{"compound": "otherwise hydrogen-covered silicon (110) face", "system": "band of the bend of SiH bonded to three Si (2 modes per cell) at the reacting site after the step Si2H6(g) → Si2H5* + H* (at two bonded surface atoms (bare Si and bare Si)), 1.3 nm² cell", "method": "GGA-PBEsol", "remark": "not checked against measurements; the product may have lower forms; rough, from few k-points", "infrared intensity (per cell, summed over both in-plane directions) [km/mol]": 540}